[mBEEF] Pd₂PtC₂ (space group C2, No. 5): electronic DOS in a window of about ±0.2 eV centered on the Fermi energy = 0.431 states/eV per atom
[N12] Zn₄GeTeSe₄ (space group I4/m, No. 87): electronic DOS in a window of about ±0.2 eV centered on the Fermi energy = 0.159 states/eV per atom
[MN15-L] Cd3N2 (space group R-3c): electronic DOS in a window of about ±0.2 eV centered on the Fermi energy = 0.114 states/eV per atom
[r2SCAN] tetragonal rutile vanadium dioxide, +2.4% shear deformation between [110] and [001]: electronic DOS in a window of about ±0.2 eV centered on the Fermi energy = 0.460 states/eV per atom, spin polarization near the Fermi level = 100 %, largest local spin magnetic moment μ_spin = 1.120 Bohr magnetons, strain energy E_s = 2.294 meV atom⁻¹, σ_shear = 3.115 GPa